Computed values

MS0 run on monoclinic Au1 Li1 S2 (No. 12), (100) face, 10.1 Å film finished: surface energy γ = 0.19 J/m2